Computed values

Task: estimate the GGA-PBEsol result for YLiS2 (space group R-3m) (remark: without LO-TO splitting).
Answer: highest phonon wavenumber at q = 0 (without LO–TO splitting) 308 cm^-1